DFT results

crystal  symmetry  functional  remark  result
orthorhombic CaCrO4·H2O  No. 61  DFT (r2SCAN)  with most of the surface rearranged  elongation of the equilibrium morphology 1.06; flatness of the minimum-surface-energy crystal shape 1.081; Wulff-shape surface energy Σγ_hkl A_hkl/ΣA_hkl 0.45 J m-2; formation energy E_f of 5 nm NPs -1.986 eV atom⁻¹; Wadell sphericity of the Wulff polyhedron 0.95
tetragonal Fe8Ni  No. 139  DFT (r2SCAN)  -  elongation of the equilibrium morphology 1; flatness of the minimum-surface-energy crystal shape 1.019; Wulff-shape surface energy Σγ_hkl A_hkl/ΣA_hkl 2.55 J m-2; formation energy E_f of 5 nm NPs 0.185 eV atom⁻¹; Wadell sphericity of the Wulff polyhedron 0.97
orthorhombic Y4SnS2  No. 63  DFT (r2SCAN)  -  elongation of the equilibrium morphology 1.15; flatness of the minimum-surface-energy crystal shape 1.02; largest {hkl} Wulff area fraction 51 %; Wulff-shape surface energy Σγ_hkl A_hkl/ΣA_hkl 0.898 J m-2; formation energy E_f of 5 nm NPs -1.416 eV atom⁻¹; Wadell sphericity of the Wulff polyhedron 0.89
Ca3Ru4Ga4  I-43m  DFT (r2SCAN)  -  elongation of the equilibrium morphology 1; flatness of the minimum-surface-energy crystal shape 1; Wulff-shape surface energy Σγ_hkl A_hkl/ΣA_hkl 1.43 J m-2; formation energy E_f of 5 nm NPs -0.157 eV atom⁻¹; Wadell sphericity of the Wulff polyhedron 0.98; area fraction of {100} facets in the Wulff shape 0.0 %
Ni6InAs  P4/mmm  DFT (r2SCAN)  -  elongation of the equilibrium morphology 1; flatness of the minimum-surface-energy crystal shape 1.04; Wulff-shape surface energy Σγ_hkl A_hkl/ΣA_hkl 1.60 J m-2; formation energy E_f of 5 nm NPs 0.049 eV atom⁻¹; Wadell sphericity of the Wulff polyhedron 0.93; area fraction of {001} facets in the Wulff shape 4.5 %
FeB-type MnB  -  DFT (r2SCAN)  -  elongation of the equilibrium morphology 1.05; flatness of the minimum-surface-energy crystal shape 1.054; largest {hkl} Wulff area fraction 30 %; Wulff-shape surface energy Σγ_hkl A_hkl/ΣA_hkl 2.75 J m-2; formation energy E_f of 5 nm NPs -0.285 eV atom⁻¹; Wadell sphericity of the Wulff polyhedron 0.94
tetragonal TbCu2Ga2  No. 129  DFT (r2SCAN)  -  elongation of the equilibrium morphology 1.01; flatness of the minimum-surface-energy crystal shape 1; largest {hkl} Wulff area fraction 39 %; Wulff-shape surface energy Σγ_hkl A_hkl/ΣA_hkl 1.38 J m-2; formation energy E_f of 5 nm NPs -0.312 eV atom⁻¹; Wadell sphericity of the Wulff polyhedron 0.96
tetragonal MnZn8  No. 139  DFT (r2SCAN)  -  elongation of the equilibrium morphology 1.02; flatness of the minimum-surface-energy crystal shape 1; largest {hkl} Wulff area fraction 90 %; Wulff-shape surface energy Σγ_hkl A_hkl/ΣA_hkl 0.73 J m-2; formation energy E_f of 5 nm NPs 0.068 eV atom⁻¹; Wadell sphericity of the Wulff polyhedron 0.87
tetragonal SrIn4  No. 139  r2SCAN+rVV10  -  elongation of the equilibrium morphology 1.08; flatness of the minimum-surface-energy crystal shape 1; largest {hkl} Wulff area fraction 56 %; Wulff-shape surface energy Σγ_hkl A_hkl/ΣA_hkl 0.60 J m-2; formation energy E_f of 5 nm NPs -0.267 eV atom⁻¹; Wadell sphericity of the Wulff polyhedron 0.94
tetragonal BiIn4Se3  No. 139  r2SCAN+rVV10  -  elongation of the equilibrium morphology 1; flatness of the minimum-surface-energy crystal shape 1.04; largest {hkl} Wulff area fraction 31 %; Wulff-shape surface energy Σγ_hkl A_hkl/ΣA_hkl 0.45 J m-2; formation energy E_f of 5 nm NPs -0.343 eV atom⁻¹; Wadell sphericity of the Wulff polyhedron 0.97
tetragonal Cu4Be  No. 139  DFT (r2SCAN)  -  elongation of the equilibrium morphology 1; flatness of the minimum-surface-energy crystal shape 1.08; Wulff-shape surface energy Σγ_hkl A_hkl/ΣA_hkl 1.75 J m-2; formation energy E_f of 5 nm NPs 0.117 eV atom⁻¹; Wadell sphericity of the Wulff polyhedron 0.94
raspite (PbWO4)  No. 14  r2SCAN+rVV10  -  elongation of the equilibrium morphology 1.26; flatness of the minimum-surface-energy crystal shape 1.3; largest {hkl} Wulff area fraction 36 %; Wulff-shape surface energy Σγ_hkl A_hkl/ΣA_hkl 0.47 J m-2; formation energy E_f of 5 nm NPs -2.045 eV atom⁻¹; Wadell sphericity of the Wulff polyhedron 0.86
orthorhombic La2TiO5  -  DFT (r2SCAN)  -  elongation of the equilibrium morphology 1.303; flatness of the minimum-surface-energy crystal shape 1.25; largest {hkl} Wulff area fraction 59 %; Wulff-shape surface energy Σγ_hkl A_hkl/ΣA_hkl 0.81 J m-2; formation energy E_f of 5 nm NPs -3.571 eV atom⁻¹; Wadell sphericity of the Wulff polyhedron 0.87
tetragonal Hf3SiO8  No. 121  DFT (r2SCAN)  -  elongation of the equilibrium morphology 1; flatness of the minimum-surface-energy crystal shape 1.08; largest {hkl} Wulff area fraction 29 %; Wulff-shape surface energy Σγ_hkl A_hkl/ΣA_hkl 1.60 J m-2; formation energy E_f of 5 nm NPs -3.436 eV atom⁻¹; Wadell sphericity of the Wulff polyhedron 0.95
tetragonal ThGeSe  No. 139  DFT (r2SCAN)  -  elongation of the equilibrium morphology 1; flatness of the minimum-surface-energy crystal shape 2.205; largest {hkl} Wulff area fraction 51 %; Wulff-shape surface energy Σγ_hkl A_hkl/ΣA_hkl 0.71 J m-2; formation energy E_f of 5 nm NPs -1.294 eV atom⁻¹; Wadell sphericity of the Wulff polyhedron 0.82
tetragonal Dy5SnSe4  No. 87  r2SCAN+rVV10  -  elongation of the equilibrium morphology 1; flatness of the minimum-surface-energy crystal shape 1.029; Wulff-shape surface energy Σγ_hkl A_hkl/ΣA_hkl 0.75 J m-2; formation energy E_f of 5 nm NPs -1.680 eV atom⁻¹; Wadell sphericity of the Wulff polyhedron 0.81
α-CoSn3  -  r2SCAN+rVV10  -  elongation of the equilibrium morphology 1.05; flatness of the minimum-surface-energy crystal shape 1.27; largest {hkl} Wulff area fraction 21 %; Wulff-shape surface energy Σγ_hkl A_hkl/ΣA_hkl 0.89 J m-2; formation energy E_f of 5 nm NPs 0.186 eV atom⁻¹; Wadell sphericity of the Wulff polyhedron 0.94
hexagonal Co2Ta9S6  No. 189  r2SCAN+rVV10  -  elongation of the equilibrium morphology 1.46; flatness of the minimum-surface-energy crystal shape 1; largest {hkl} Wulff area fraction 60 %; Wulff-shape surface energy Σγ_hkl A_hkl/ΣA_hkl 1.63 J m-2; formation energy E_f of 5 nm NPs -0.598 eV atom⁻¹; Wadell sphericity of the Wulff polyhedron 0.92
tetragonal Mg2Ni4C  No. 141  DFT (r2SCAN)  -  elongation of the equilibrium morphology 1; flatness of the minimum-surface-energy crystal shape 1.098; largest {hkl} Wulff area fraction 43 %; Wulff-shape surface energy Σγ_hkl A_hkl/ΣA_hkl 1.65 J m-2; formation energy E_f of 5 nm NPs 0.034 eV atom⁻¹; Wadell sphericity of the Wulff polyhedron 0.93
Heusler Ni2NbGa  No. 225  r2SCAN+rVV10  -  elongation of the equilibrium morphology 1; flatness of the minimum-surface-energy crystal shape 1; largest {hkl} Wulff area fraction 39 %; Wulff-shape surface energy Σγ_hkl A_hkl/ΣA_hkl 2.368 J m-2; formation energy E_f of 5 nm NPs -0.132 eV atom⁻¹; Wadell sphericity of the Wulff polyhedron 0.97
stannite-type Cu2HgSiTe4  -  r2SCAN+rVV10  -  elongation of the equilibrium morphology 1; flatness of the minimum-surface-energy crystal shape 1.15; largest {hkl} Wulff area fraction 36 %; Wulff-shape surface energy Σγ_hkl A_hkl/ΣA_hkl 0.499 J m-2; formation energy E_f of 5 nm NPs -0.019 eV atom⁻¹; Wadell sphericity of the Wulff polyhedron 0.95
trigonal Er2SbI2  No. 164  r2SCAN+D4  -  elongation of the equilibrium morphology 1; flatness of the minimum-surface-energy crystal shape 5.82; largest {hkl} Wulff area fraction 72 %; Wulff-shape surface energy Σγ_hkl A_hkl/ΣA_hkl 0.19 J m-2; formation energy E_f of 5 nm NPs -1.371 eV atom⁻¹
rhombohedral Sr6ScGa(BO3)6  No. 148  DFT (r2SCAN)  -  elongation of the equilibrium morphology 1.18; flatness of the minimum-surface-energy crystal shape 1; largest {hkl} Wulff area fraction 24 %; Wulff-shape surface energy Σγ_hkl A_hkl/ΣA_hkl 1.07 J m-2; formation energy E_f of 5 nm NPs -2.944 eV atom⁻¹; Wadell sphericity of the Wulff polyhedron 0.95
monoclinic La2Fe2Ge2N  No. 12  DFT (r2SCAN)  -  elongation of the equilibrium morphology 1.03; flatness of the minimum-surface-energy crystal shape 1.36; largest {hkl} Wulff area fraction 32 %; Wulff-shape surface energy Σγ_hkl A_hkl/ΣA_hkl 1.03 J m-2; formation energy E_f of 5 nm NPs -0.614 eV atom⁻¹; Wadell sphericity of the Wulff polyhedron 0.90